r²SCAN gives monoclinic Ba2Fe3IrAs4 (P2) a maximum on-site magnetic moment of 2.89 μ_B, a μ_0M_s of 0.12 T, a Fermi-level spin polarization magnitude of 27 % and an energy of the lowest non-ferromagnetic order relative to the ferromagnetic state of -161.1 meV per magnetic atom.

r²SCAN predicts that orthorhombic Lu2Fe3CoSi4 (C222) has a maximum on-site magnetic moment of 2.26 μ_B, a μ_0M_s of 0.00 T, a Fermi-level spin polarization magnitude of 0.00 % and an energy of the lowest non-ferromagnetic order relative to the ferromagnetic state of -27.9 meV per magnetic atom.

r²SCAN predicts that Cs3RuO2 (P42/mnm) has a maximum on-site magnetic moment of 1.67 μ_B and a μ_0M_s of 0.19 T.

r2SCAN+U gives hexagonal barium cuprate (P6/mmm) a maximum on-site magnetic moment of 0.54 μ_B, a μ_0M_s of 0.05 T and an energy of the lowest non-ferromagnetic order relative to the ferromagnetic state of -97 meV per magnetic atom.